First-principles data

Within PBEsol with a finer k-mesh on r2SCAN+rVV10 geometries, a shorted capacitor of polar (Pca21) ZrO2 (111) between Ru(0001) electrodes (6 cation planes thick, hcp Ru strained to fit the film, abrupt single-domain model, polarization counted from cubic fluorite, with 1/2 O removed and 1/2 F added for each outermost cation at its top interface, polarized away from the top interface) (remark: not checked against measurements; includes any change in the interface's reconstruction) is found to have an energy change from the stoichiometric interface (relative to O2 and F2 at 0 K, uncorrected) of 0.03 eV per O replaced.
Within RPBE on r2SCAN+rVV10 geometries, an MFM capacitor at 0 V (ferroelectric: Pca21 Hf₀.₅Zr₀.₅O₂ (111), both electrodes: Rh (111)) (6 cation planes thick, ordered alloy, fcc Rh strained to fit the film, abrupt single-domain model, polarization counted from cubic fluorite, with 1/2 O removed and 1/2 F added for each outermost cation at its top interface, polarized toward the top interface) (remark: not checked against measurements; includes any change in the interface's reconstruction) is found to have an energy change from the stoichiometric interface (relative to O2 and F2 at 0 K, uncorrected) of -0.21 eV per O replaced.